At the r2SCAN molecular dynamics level, the recoil ejection of SiBr from the surface of Br/Si(100) at a coverage of 6.8 nm⁻² (substrate initially bare with p(2×2) buckled dimers) (kick along the outward normal to the group SiBr as a whole, which has 3 Si-Si bonds to the surface and whose Si lies 2.10 Å below the highest atom, 1.18 nm² cell at 0 K, one trajectory after a recoil of 16.57 eV) shows a peak restoring force on the SiBr group of 4.72 eV/Å, an outward normal displacement Δz of SiBr at the force maximum of 1.20 Å, a SiBr exit angle relative to the normal as it clears the surface of 6 °, an E$_{trans}$,∥(SiBr) on clearing the surface of 0.08 eV, a kinetic energy of SiBr in its center-of-mass frame as it clears the surface of 0.28 eV and a slab KE as the SiBr fragment clears the surface of 0.90 eV.